formula & symmetry & functional & atomic volume [Å³/atom] \\
\hline
BaCa$_{3}$Cu & Pm$\bar{3}$m, no. 221 & r2SCAN & 40.0 \\
Mg$_{4}$Zn$_{3}$ & R$\bar{3}$, no. 148 & r2SCAN & 18.1 \\
BaGaPt & P2$_{1}$3, no. 198 & r2SCAN & 27.1 \\
Rb4Au2AsP & Amm2 & r²SCAN+rVV10 & 31.0 \\